Calculated properties

Crystal  Space group  Case  Functional  Remark  Result
HfNbNiGe₂  No. 12  -  DFT-r2SCAN  -  mean bond length at the Ni site for 4-fold coordination 2.331 angstrom
In₃GaP₂Sb₂  No. 160  -  DFT-PBEsol  -  elastic constant C33 107.1 GPa; elastic constant C44 23.47 GPa; Hill-averaged Poisson ratio 0.289; Vickers hardness (empirical model) 4.061 GPa; polycrystalline longitudinal sound velocity 4.146 km/s; polycrystalline transverse sound velocity 2.258 km/s
LiBaP  P63/mmc  neutral P vacancy, 24-atom cell  LAK  -  calculated largest eigenvalue gap in the neighborhood of the Fermi level 0.739 eV; calculated E_gap (HOMO-LUMO) 0.000 eV
ordered W₀.₄Mo₀.₆Se₂  -  phosphorus replacing selenium (site 2 of 5) in a sheet, 1/20 substitution  HISS  -  electron affinity (EA) 5.11 eV
Pt₂Ni₂GeSi  No. 99  cobalt replacing nickel, 1/8 substitution  DFT-r2SCAN  -  unit cell dimension a 3.587 angstrom; c-axis length 6.104 angstrom; average bond length at the dopant site (12 nearest neighbors) 2.573 angstrom; ΔV/V (per-atom volumes) -0.130 %
Sc₃TiN₄  No. 65  neutral missing scandium atom (site 2 of 2), 32-atom supercell  DFT-HSE06  -  D(E) averaged from about 0.4 eV below to about 0.4 eV above E_F 0.078 states/eV per atom
PbCdZn₂Se₄  No. 82  -  HISS  -  calculated largest eigenvalue gap in the neighborhood of the Fermi level 1.828 eV; calculated E_gap (HOMO-LUMO) 1.828 eV
InAs  -  niobium replacing indium, doped with 25% niobium  DFT (LDA)  -  total spin moment m_s of the cell 0.000 μB; largest atomic spin magnetic moment 0.000 μB
Sr6Cu5AgZn6  P-6  -  DFT-r2SCAN  -  enthalpy of formation -0.08 eV atom⁻¹
K5SrNa2Ag4As4  P1  far pair  MACE-MPA-0+D3(BJ) (machine-learned potential)  -  pair binding energy (negative = bound) 0.074 eV
AuPd₂InSn₂  -  slab model of the (101̄0) surface, ~12 Å thick, indexed on the ordered crystal's axes  DFT-PBEsol  -  unit cell dimension a 4.584 angstrom; lattice parameter b 6.385 angstrom; average nearest-neighbor distance 2.730 angstrom; thickness excluding van der Waals radii 10.20 angstrom
MoCu₅(110) surface  No. 123  film 9.0 angstroms in thickness  HSE12s  doubtful  D(E) averaged from about 0.2 eV below to about 0.2 eV above E_F 0.359 states/eV per atom
LaPdMnGe₂  No. 119  -  SevenNet-l3i5 (machine-learned potential)  -  elastic constant C44 35.44 GPa; Hill-averaged Poisson ratio 0.341; polycrystalline longitudinal sound velocity 3.949 km/s; polycrystalline transverse sound velocity 1.940 km/s; Debye characteristic temperature from elastic data 241.7 K
Pb2SiO4  Pnma  -  DFT-r2SCAN  -  m_h* (harmonic average over directions) 1.593 m₀
Mn₆Fe₃CoNi₂  No. 8  -  MACE-MPA-0 (machine-learned potential)  -  polycrystalline shear modulus in the Voigt-Reuss-Hill approximation 98.04 GPa; Hill Young's modulus E_H 244.4 GPa; highest zone-center phonon frequency of the computed cell 250.5 cm^-1; E_mix (ref. Mn₂FeNi and Mn₂FeCo, both Cm) 0.116 meV/atom; Hill-averaged Poisson ratio 0.247; polycrystalline longitudinal sound velocity 5.802 km/s
Ta8Ru  I4/mmm  (100) surface, 9.7 Å film  MS-B86bl  doubtful: it includes the strain energy of another functional's geometry  specific surface energy 3.02 J m⁻²